At the DFT (r2SCAN) level, an atomically thin sheet of SnGeHf2O6 (+1% biaxial strain in its plane) shows an average distance from each atom to its closest neighbor of 2.051 Å, a vertical height h between the lowest and highest atoms of 4.188 Å, a shortest Ge–neighbor distance in the first coordination shell of 1.997 Å and a largest Ge–ligand distance in the first coordination shell of 1.997 Å.

At the DFT-PBE level, alpha-silicon nitride (+1.5% shear strain between [11-20] and [0001]) shows an average distance from each atom to its closest neighbor of 1.739 Å, a shortest Si–neighbor distance in the first coordination shell of 1.731 Å and a largest Si–ligand distance in the first coordination shell of 1.763 Å.

According to DFT-PBEsol, MnS (manganese sulfide) (space group Cmc21) (on the lattice of MnSe) has an average distance from each atom to its closest neighbor of 2.446 Å and a mean distance d_avg of the 4 nearest atoms from the S site of 2.470 Å.

At the DFT-PBEsol level, CaIn2SiGe (space group I4mm) (on the lattice of EuIn2SiGe) shows an average distance from each atom to its closest neighbor of 2.751 Å and a mean distance d_avg of the 8 nearest atoms from the Ca site of 3.283 Å.

At the DFT (r2SCAN) level, Cd3SSe2 (space group Cm) (-1.5% uniaxial strain along [001], other dimensions held) shows an average distance from each atom to its closest neighbor of 2.581 Å, a shortest Se–neighbor distance in the first coordination shell of 2.625 Å and a largest Se–ligand distance in the first coordination shell of 2.660 Å.

According to DFT-PBE, PtMnO2 (space group P4/mmm) (on the lattice of PdMnO2) has an average distance from each atom to its closest neighbor of 2.223 Å and a mean distance d_avg of the 6 nearest atoms from the Pt site of 2.244 Å.

At the DFT-PBEsol level, an atomically thin sheet of Ga2Te2ClI (+1.5% biaxial strain in its plane) shows an average distance from each atom to its closest neighbor of 2.466 Å, a vertical height h between the lowest and highest atoms of 5.521 Å, a shortest Ga–neighbor distance in the first coordination shell of 2.207 Å and a largest Ga–ligand distance in the first coordination shell of 2.672 Å.

At the DFT-PBE level, In7P3Sb4 (space group Imm2) (+1% uniaxial strain along [100], other dimensions held) shows an average distance from each atom to its closest neighbor of 2.731 Å, a shortest In–neighbor distance in the first coordination shell of 2.644 Å and a largest In–ligand distance in the first coordination shell of 2.844 Å.